Sr₃B₂S₆ [C2/c], (001) slab, outermost layer S, subsurface Sr; r2SCAN meta-GGA; isotropic part of the surface stress tensor (positive for tension): 0.5 N/m
Ru5Al4Ge [P4/mmm], (101) surface, ending in RuAl over RuAl and RuGe; r2SCAN meta-GGA; isotropic part of the surface stress tensor (positive for tension): 1.4 N/m
DyIr2B2 [Fddd], (010) surface, ending in B over DyIr2; r2SCAN meta-GGA; isotropic part of the surface stress tensor (positive for tension): 2.6 N/m
In₆SbO₁₂ [R-3], (14-50) slab, outermost layer 2 O, subsurface In₆SbO₈; r2SCAN meta-GGA; isotropic part of the surface stress tensor (positive for tension): 1.5 N/m
CaCu₂GaF₈ [C2/m], (11-1) slab, outermost layer half a plane of Ca, subsurface F; r2SCAN meta-GGA; isotropic part of the surface stress tensor (positive for tension): -0.2 N/m
KNbPdTe3 [P21/m], (100) surface, ending in K over Te; r2SCAN+rVV10; isotropic part of the surface stress tensor (positive for tension): -0.1 N/m
Ni₂CuAl₃ [P4/mmm], (100) slab, outermost layer half a plane of Ni₂Cu, subsurface 3 Al; r2SCAN meta-GGA; isotropic part of the surface stress tensor (positive for tension): 2.1 N/m
Tl₂Au₂P₂Se₆ [C2/m], (010) slab, outermost layer 2 Se (out of AuSe₂), subsurface Au (out of AuSe₂) and Tl₂P₂Se₂; r2SCAN+rVV10; isotropic part of the surface stress tensor (positive for tension): 0.1 N/m
PbC₂O₄·2H₂O [Pnma], (100) slab, outermost layer 2 O, subsurface PbH₂; r2SCAN+rVV10; isotropic part of the surface stress tensor (positive for tension): 0.1 N/m
D019 WCo₃, (0001) slab, outermost layer WCo₃, subsurface WCo₃; r2SCAN meta-GGA; isotropic part of the surface stress tensor (positive for tension): 2.3 N/m
La₆Ir₃Au₂ [C2/m], (131) slab, outermost layer 3 La, subsurface Ir₃Au₂; r2SCAN meta-GGA; isotropic part of the surface stress tensor (positive for tension): 0.7 N/m
YMg₄Cu [Cmmm], (010) slab, outermost layer 2 Mg, subsurface 3 Mg; r2SCAN meta-GGA; isotropic part of the surface stress tensor (positive for tension): 0.8 N/m
C49 TiSi₂, (010) slab, outermost layer Si, subsurface Ti; r2SCAN meta-GGA; isotropic part of the surface stress tensor (positive for tension): 1.8 N/m
Ag₂PO₄ [Fddd], (111) slab, outermost layer Ag, subsurface O; r2SCAN meta-GGA; isotropic part of the surface stress tensor (positive for tension): 1.0 N/m
Ag₃Zn₅ [Cmmm], (110) slab, outermost layer half a plane of AgZn, subsurface Ag; r2SCAN meta-GGA; isotropic part of the surface stress tensor (positive for tension): 1.6 N/m
Sr₂Mn₃As₂O₂ [I4/mmm], (114) slab, outermost layer half a plane of Mn, subsurface SrAs; r2SCAN meta-GGA; isotropic part of the surface stress tensor (positive for tension): 0.5 N/m
PdGeSeS2 [C2/m], (100) surface, ending in S over S and Pd; r2SCAN+rVV10; isotropic part of the surface stress tensor (positive for tension): 0.0 N/m
Cu3Au-type Ni₃Sn, (110) slab, outermost layer half a plane of Ni, subsurface NiSn; r2SCAN meta-GGA; isotropic part of the surface stress tensor (positive for tension): 1.6 N/m
Ba(PF₆)F [P-1], (01-1) slab, outermost layer F, subsurface F, F and P; r2SCAN meta-GGA; isotropic part of the surface stress tensor (positive for tension): 0.4 N/m
MoPt3Si4 [Pnma], (100) surface, ending in 2 Si over MoPt3; r2SCAN meta-GGA; isotropic part of the surface stress tensor (positive for tension): 2.0 N/m
ZrMnIr [Imma], (101) slab, outermost layer half a plane of Mn, subsurface Zr; r2SCAN meta-GGA; isotropic part of the surface stress tensor (positive for tension): 0.8 N/m
AgPtF6 [P-1], (10-1) surface, ending in half a plane of F over F; r2SCAN meta-GGA; isotropic part of the surface stress tensor (positive for tension): 0.7 N/m
CsSH [I4/m], (211) surface, ending in H over Cs2S2; r2SCAN+rVV10; isotropic part of the surface stress tensor (positive for tension): 0.2 N/m
TlNdP₂S₇ [P2₁/c], (100) slab, outermost layer Tl, subsurface 2 S; r2SCAN+rVV10 (remark: 4f levels left out); isotropic part of the surface stress tensor (positive for tension): 0.1 N/m
AgPdAuF₆ [P4₂nm], (100) slab, outermost layer F, subsurface 2 F; r2SCAN meta-GGA; isotropic part of the surface stress tensor (positive for tension): 0.9 N/m
La2Bi4O9 [C2], (201) surface, ending in O over Bi and O; r2SCAN meta-GGA; isotropic part of the surface stress tensor (positive for tension): 1.5 N/m
SnTe [Pm-3m], (111) slab, outermost layer half a plane of Sn, subsurface Te; r2SCAN+rVV10; isotropic part of the surface stress tensor (positive for tension): 0.7 N/m
half-Heusler TiCoSb [F-43m], (100) surface, ending in half a plane of Co over TiSb; r2SCAN meta-GGA; isotropic part of the surface stress tensor (positive for tension): 0.9 N/m
Ti₃Ga₂Al [Cmmm], (010) slab, outermost layer TiGa, subsurface TiAl; r2SCAN meta-GGA; isotropic part of the surface stress tensor (positive for tension): 3.1 N/m
BaCaAg [P2₁/c], (100) slab, outermost layer Ba, subsurface Ag; r2SCAN meta-GGA; isotropic part of the surface stress tensor (positive for tension): 0.5 N/m
HgTe [F-43m], (110) slab, outermost layer HgTe, subsurface HgTe; r2SCAN+rVV10; isotropic part of the surface stress tensor (positive for tension): 0.4 N/m
CuIn3P2S2 [P-4m2], (001) surface, ending in half a plane of Cu over S; r2SCAN meta-GGA; isotropic part of the surface stress tensor (positive for tension): -0.2 N/m